## AuPt2Hf (P4/mmm), lattice parameters set to HfPt2Ni values
DFT (r2SCAN) results
mean distance to the nearest neighbour: 2.764 Å
mean distance from the Au site to its 12 nearest neighbours: 2.770 Å

## AgFeCa2O6 (R-3), lattice parameters set to Sr2FeAgO6 values
DFT (PBEsol) results
mean distance to the nearest neighbour: 1.993 Å
mean distance from the Ca site to its 9 nearest neighbours: 2.627 Å

## Cs2POF5 (I4mm)
DFT (r2SCAN) results
mean distance to the nearest neighbour: 1.974 Å
mean distance from the P site to its 6 nearest neighbours: 1.662 Å

## PbCd4SeTe4 (I4/mmm), on the lattice of PbSn4SeTe4
DFT (r2SCAN) results
mean distance to the nearest neighbour: 3.067 Å
mean distance from the Cd site to its 6 nearest neighbours: 3.162 Å

## LuHfN (P-6m2), on the lattice of ScHfN
DFT (r2SCAN) results
mean distance to the nearest neighbour: 2.407 Å
mean distance from the Lu site to its 3 nearest neighbours: 2.254 Å

## wolframite-type NbScO4 (P2/c), lattice parameters set to InNbO4 values
DFT (r2SCAN) results
mean distance to the nearest neighbour: 1.958 Å
mean distance from the Sc site to its 6 nearest neighbours: 2.154 Å

## CdO (Fm-3m), (001) plane strained biaxially by +2.4%, remaining dimensions unchanged
DFT (r2SCAN) results
mean distance to the nearest neighbour: 2.353 Å
shortest distance from O to its first shell of neighbours: 2.353 Å
longest distance from O to its first shell of neighbours: 2.409 Å

## rock-salt ZrN (Fm-3m), (111) plane strained biaxially by +3%, remaining dimensions unchanged
DFT (r2SCAN) results
mean distance to the nearest neighbour: 2.339 Å
shortest distance from N to its first shell of neighbours: 2.339 Å
longest distance from N to its first shell of neighbours: 2.339 Å